Al2GeO7Si (space group Cm, No. 8), (010) surface plane, film thickness 3.9 Å by PBEsol (remark: doubtful: the cell's symmetry or starting geometry may have kept it from a lower structure) → calculated smallest direct gap 1.201 eV
P2Sb (space group P2_1/m, No. 11) by LDA → energy of formation 0.18 eV per atom
IrPt2Ni5Si4 (space group P3m1) by SevenNet-0 (machine-learned potential) → elastic constant C11 215.2 GPa, elastic constant C12 292.6 GPa, elastic constant C13 164.9 GPa, elastic constant C33 157.0 GPa, elastic constant C44 10.91 GPa
Cl2Cs2I4Sn (space group I4/mmm, No. 139) by r2SCAN → volume 42.1 Å³ per atom